Simulation summary

According to hybrid DFT (HSE06), a W interstitial in monoclinic hafnia [#14] (with the pure elements as reservoirs) (remark: a lower state may be missing; a hybrid suits this metal reservoir poorly; not checked against measurements) has a formation energy at the VBM for charge state -1 of 13.02 eV and a formation energy at the VBM for charge state -2 of 18.16 eV.

According to hybrid DFT (HSE06), C on Si's site near the interface of nitrided SiO2 on the polar faces of 4H-SiC (1.1 Å into the 4H-SiC from interface 2, the C face, (000-1), of 4H-SiC against nitrided SiO2, at a site bonded to 2 C + 2 N) (remark: one site in one model; includes a wider rearrangement of the stack; its rebonding leaves an atom further out short of a bond; not converged with the cell's size; this method missed its lab check) has an effective U for charge state +1 of 0.32 eV.

At the DFT (r2SCAN) level, an O atom (bonded to 3 In and 1 Ga; 2.75 Å from the defect) at interstitial H (charge +1; as a hydroxyl; nearest metals In at 2.5 Å, In at 2.6 Å, Ga at 2.6 Å, Zn at 2.7 Å and In at 2.7 Å) in In-Ga-Zn oxide (amorphous, 2:1:3 metal atomic ratio) (remark: such values missed their lab check; a learned potential made the glass) shows a NQCC C_Q for ¹⁷O of 2.01 MHz and an EFG tensor asymmetry of 0.78.

At the DFT (r2SCAN) level, an In atom (bonded to 6 O; to 5 O without the defect; 3.41 Å from the defect) at an O vacancy holding one H (charge -1; as H on metal; the missing O was bonded to 1 In and 2 Ga; nearest metals Ga at 1.8 Å, In at 2.4 Å, Ga at 2.8 Å, In at 3.4 Å and Ga at 3.5 Å) in In-Ga-Zn oxide (amorphous, 3:2:1 metal atomic ratio) (remark: not checked against measurements; a learned potential made the glass; it may ionize in a larger cell; metals trap two of the electrons, and in HSE06 such forms are almost never as stable as charge +1; without the cell's charged background, about 0.2 eV higher per unit of positive charge; with the core hole its sign may differ) shows an initial-state contribution to the In 1s binding energy shift from the average over In atoms in the defect-free film of -0.17 eV and an initial-state ΔBE(In 1s) vs. the same atom without the defect of -0.29 eV.

At the r2SCAN+rVV10 level, the band of the Si-O stretch of O bonded to Hf and Si (mixed with the Hf-O stretch of O bonded to Hf and Si; one mode per cell) at the reacting site before the step Hf-O-H* + Ti(OMe)4 → Hf-O-Ti(OMe)3* + MeOH (earlier: HfCl4 binds at O-H and loses Cl as HCl, then H2O replaces the grafted group's Cl with OH, releasing HCl (three times)) on α-cristobalite SiO2(101) with a single-silanol density of 4.9 nm⁻² (1.6 nm² cell) (remark: such values missed their lab check in r2SCAN+rVV10) shows a harmonic normal-mode frequency of 1051 1/cm and a harmonic band position after H → D exchange of 1045 1/cm.

At the CCSD(T)//ωB97X-D3(BJ) level, the gas-phase dissociative ionization e⁻ + MgH(NEt2) → MgH + NEt2⁺ (rearranged) + 2 e⁻ (remark: not checked against measurements) shows a reaction threshold energy from thermochemistry at 0 K of 8.28 eV.

At the PBEsol ΔSCF on r2SCAN+rVV10 geometries level, a surface Al atom (bonded to 3 O, and to Cl of the adsorbate; 0.4 Å above the adsorbate-free surface's top heavy atom; Al-O 1.71 to 1.81 Å, Al-adsorbate Cl 2.23 Å) beside intact adsorbed SnCl4 on bare α-Al2O3 (0001) substrate (coverage 0.73 per nm²) (remark: its lab check passed, but had no case like this; partly dissociated, with a bond stretched by over 18%; its calibration, in a metal, may not carry over; at best metastable, as a reacted form is lower) shows an Al 2p3/2 core-level binding energy (CLBE, from the surface's pre-adsorption vacuum level, aligned to one measured peak) of 78.69 eV.

According to hybrid DFT (HSE06), the C–C complex (C_O–C_O) in ordered Hf0.5Zr0.5O2 [#7] (polar orthorhombic phase, Hf and Zr in alternate (001) planes, charge +1, spin 1/2, on the O site with 2 Hf and 2 Zr at a mean 2.19 Å and the O site with 2 Hf and 2 Zr at a mean 2.19 Å, about C1 symmetry, nucleus: O with 2 Hf at 2.11 to 2.24 Å and 2 Zr at 2.12 to 2.37 Å, 3.5 Å from the atom with the most spin) (remark: this charge is never the stable one) has a ¹⁷O HFC principal value Aii (lowest in magnitude) of -8.69 MHz, an oxygen-17 hyperfine interaction tensor eigenvalue with the middle absolute value of -8.82 MHz, a largest-magnitude principal value of the ¹⁷O hyperfine tensor of -19.0 MHz and a core contribution to the ¹⁷O Fermi contact term of 2.50 MHz.

At the hybrid DFT (HSE06) level, vanadium (V, which isn't a vacancy) on In's site in bixbyite In2O3 [Ia-3] (charge +1, spin 1/2, on the In site with 6 O at a mean 2.19 Å, about C2 symmetry, nucleus: In with 6 O at 2.11 to 2.26 Å, 3.83 Å from the atom with the most spin, mean of 2 alike) (remark: the isotropic part lacks core polarization) shows a principal ¹¹⁵In hyperfine coupling constant of smallest magnitude of 17.1 MHz, an A(¹¹⁵In) principal value (second largest in magnitude) of 17.6 MHz and a ¹¹⁵In HFC tensor principal value of greatest magnitude of 19.0 MHz.

According to optB88-vdW on rev-vdW-DF2 geometries, an ordered monolayer of the alcohol C12H26O (R-OH → RO* + ½ H2, R = dodecyl) on bare Ag(111) substrate (5.56 molecules per nm², 2 per cell) (remark: not checked against measurements; noisy by about 0.05 eV) has a surface work function prior to functionalisation of 4.79 eV.

According to RPBE//rev-vdW-DF2, the bond-breaking step HCOOH* → CHOH* + oxygen adatom on molybdenum (110) with a preadsorbed N(CH3)2 density of 4.5 nm⁻² (1.12 nm² cell) (remark: the layer rearranges into a higher form than its reference, and a lower one may exist) has a reverse Ea relative to isolated adsorbed products of 1.63 eV and a transition-state energy relative to that on the clean surface, both referenced to the gas phase of 0.96 eV.

According to LAK on r2SCAN geometries, an In atom (neighbours O at 2.11, 2.16, 2.17, 2.17, 2.22 and 2.35 Å; nearest metal Zn at 2.95 Å; 3.39 Å from the defect) at an O vacancy with one H 2.4 Å away (charge 0; as H on metal; the missing O was bonded to 3 In and 1 Ga; the metals nearest to the vacant site are Ga at 1.6 Å, In at 2.3 Å, In at 2.5 Å, In at 3.6 Å and Ga at 3.8 Å) in amorphous In-Ga-Zn oxide (In:Ga:Zn = 3:1:1) (remark: a learned potential made the glass; it may ionize in a larger cell; this form is never the stable one in HSE06) has a s-like net spin within the atom's PAW radius of 0.003 electrons, a spin-up minus spin-down p occupancy of the atom's PAW sphere of 0.004 electrons and a d-orbital spin population in the atom's PAW sphere of 0.001 electrons.

At the harmonic transition-state theory on optB88-vdW//rev-vdW-DF2 level, the reaction CH3CHCC* → CH3CCC* + H* on Co/Si-terminated CoSi2(110) (remark: the same calculation in rev-vdW-DF2 missed its lab check on barriers) shows a log₁₀ of the forward rate constant kf (s⁻¹) at 200 °C of 6.2, a log₁₀ of the forward rate constant kf (s⁻¹) at 300 °C of 7.4, a log₁₀ of the forward rate constant kf (s⁻¹) at 400 °C of 8.3 and a log10 of the backward rate constant in site⁻¹ s⁻¹ at 300 °C and unit coverages of 6.9.

At the DFT (r2SCAN) level, an O atom (neighbours Ga at 1.80 Å (which has 4 O), Ga at 1.83 Å (4 O), Zn at 2.14 Å (3 O); 3.13 Å from the defect) at interstitial H (charge -1; as H on metal; nearest metals Zn at 1.6 Å, Zn at 1.8 Å, Zn at 3.1 Å, Zn at 3.2 Å and Ga at 3.3 Å) in amorphous Ga-Zn oxide (Ga:Zn = 1:5) (remark: not checked against measurements; a learned potential made the glass; usually not the lowest form at this charge; without the cell's charged background, about 0.2 eV higher per unit of positive charge; with the core hole its sign may differ) shows an initial-state contribution to the O 1s binding energy shift from the average over O atoms in the defect-free film of -0.10 eV and an initial-state ΔBE(O 1s) vs. the same atom without the defect of -0.41 eV.

According to DD-r2SCAN, B substituting for Be in α-beryllium oxide (net spin 0 μB at charge -3 and 1 μB at charge -4, in a metastable form at charge -4) (remark: the same atoms are lower as another defect; an unsure charge correction; one vibration describes it poorly; such barriers missed their lab check, and real ones can be far lower) has a classical e⁻ capture barrier (CCD curve crossing, q_initial = -3) of 0.06 eV and a Marcus activation energy for electron capture by the defect in charge state -3 of 0.07 eV.

According to rev-vdW-DF2, CH3O adsorbed on Rh(211) precovered with 1.7 hfac per nm² (1.78 nm² cell, hfac: hexafluoroacetylacetonate) (remark: this method missed its lab check on clean surfaces; the layer has a lower arrangement that the search missed; the search may have missed a lower arrangement of the layer; the clean surface's cell may differ in width) has an adsorption energy penalty vs. the clean surface (positive = weaker binding) of -0.04 eV.